When Ga2Se2Te (R-3m, No. 166) is calculated with r2SCAN+SOC (remark: doubtful: it includes the strain energy of another functional's geometry), the formation energy from the elements is -0.40 eV per atom.
When ordered ZrS0.25Te1.75 (P3m1, No. 156) is calculated with r2SCAN+rVV10, the formation energy from the elements is -1.03 eV per atom.